{"formula": "Ba1 Cu2 Ge1 S3 Se1", "sg": "P1", "xc": "r²SCAN", "position of the strongest Raman peak [cm-1]": 256, "area % of the strongest Raman peak": 30, "scattering efficiency of the strongest Raman line [×10⁻⁹ per cm per sr]": 2400, "total Raman scattering efficiency S [×10⁻⁹ per cm per sr]": 8100, "⟨ε_∞⟩": 6.17}
{"formula": "Mg2 P2 Se6", "sg": "R-3", "case": "electrons", "xc": "r²SCAN + SOC", "S (900 K, doping 1e+18 cm⁻³) [μV/K]": -719, "S (900 K, doping 1e+19 cm⁻³) [μV/K]": -520, "S (900 K, doping 1e+20 cm⁻³) [μV/K]": -324, "S (900 K, doping 1e+21 cm⁻³) [μV/K]": -142}
{"formula": "germanium disulphide", "sg": "P4_2/nmc", "xc": "r²SCAN+rVV10", "dω_max/dP [cm-1/GPa]": 3.7, "Grüneisen parameter of the highest-frequency mode": 0.21, "γ_min for phonon modes with ω ≥ 50 cm-1": -0.4, "bulk modulus (K) [GPa]": 26, "expt.": "GeS2 (amorphous): bulk modulus = 13.5 GPa"}
{"formula": "B3 aluminium arsenide", "case": "electrons", "xc": "PBEsol on HSE06 bands", "remark": "The power factor isn't converged with the carriers' mesh of wavevectors", "energy of the highest-frequency phonon mode [meV]": 49}